## neutral N atom interacting with a neutral Re atom in vacuum, lowest-energy electronic solution found, vs. two non-interacting atoms
scalar-relativistic Hartree-Fock results
remark: not checked against measurements; lacks spin-orbit coupling, which matters here
interaction energy at a separation of 0.8 Å: 139.0 eV
interaction energy at a separation of 0.9 Å: 78.69 eV
interaction energy at a separation of 1 Å: 44.51 eV
interaction energy at a separation of 1.1 Å: 24.78 eV
interaction energy at a separation of 1.2 Å: 13.29 eV
interaction energy at a separation of 1.3 Å: 6.536 eV